Simulation summary

r²SCAN+D3(BJ) gives Ca2Al2Ga2SnGe (space group Cmmm) (1 + 1 superlattice) a density of states within about 0.4 eV of the Fermi level of 0.400 states/eV per atom.

HLE17 gives Sc4Te2SeS (space group R3m) (1 + 1 superlattice) a density of states within about 0.4 eV of the Fermi level of 0.593 states/eV per atom.

rSCAN gives AgCu2I4 (space group P-42m) a density of states within about 0.4 eV of the Fermi level of 0.776 states/eV per atom.

mBEEF predicts that TaRhAu (space group I4mm) has a density of states within about 0.4 eV of the Fermi level of 0.507 states/eV per atom.

r2SCAN predicts that NbS (space group P-6m2) has a density of states within about 0.4 eV of the Fermi level of 0.577 states/eV per atom.

PBEsol predicts that Hf3Zr3N2 (space group R32) (1 + 1 superlattice) has a density of states within about 0.4 eV of the Fermi level of 0.727 states/eV per atom.

PBEsol predicts that BaSrMg2Co2Ga4 (space group P4/mmm) (1 + 1 superlattice) has a density of states within about 0.4 eV of the Fermi level of 0.559 states/eV per atom, a shear modulus (Hill average) of 38.99 GPa, a Young's modulus (Hill average) of 97.46 GPa, an elastic constant C11 of 179.2 GPa, an elastic constant C12 of 16.76 GPa and an elastic constant C13 of 11.29 GPa.

r2SCAN predicts that pyrite-type IrO2 has a density of states within about 0.4 eV of the Fermi level of 0.621 states/eV per atom.

LDA gives InSnCu2 (space group P-6m2) (1 + 1 superlattice) a density of states within about 0.4 eV of the Fermi level of 0.344 states/eV per atom.

PBEsol+D3(BJ) gives ZnPbBi2 (space group P4/mmm) a density of states within about 0.4 eV of the Fermi level of 0.532 states/eV per atom.

LDA (VWN) gives InS (space group Fm-3m) a density of states within about 0.4 eV of the Fermi level of 0.445 states/eV per atom.

r²SCAN-L gives CaCuBi (space group F-43m) a density of states within about 0.4 eV of the Fermi level of 0.080 states/eV per atom.

r2SCAN predicts that Y2Co4SiGe (space group Amm2) (1 + 1 superlattice) has a density of states within about 0.4 eV of the Fermi level of 0.561 states/eV per atom, a spin polarisation near the Fermi level of -18.10 % and a largest spin moment on one atom of 1.349 μB.

r²SCAN+D3(BJ) gives NbSeS (space group R3m) (2 + 2 superlattice) a density of states within about 0.4 eV of the Fermi level of 0.702 states/eV per atom, a shear modulus (Hill average) of 28.36 GPa, a Young's modulus (Hill average) of 71.53 GPa, an elastic constant C11 of 170.3 GPa, an elastic constant C12 of 59.96 GPa and an elastic constant C13 of 8.93 GPa.

SCAN predicts that Ti8CoIr (space group P4/m) (1 + 1 superlattice) has a density of states within about 0.4 eV of the Fermi level of 1.176 states/eV per atom.

LAK gives Pt3Au (space group Pm-3m) (remark: doubtful) a density of states within about 0.4 eV of the Fermi level of 1.079 states/eV per atom.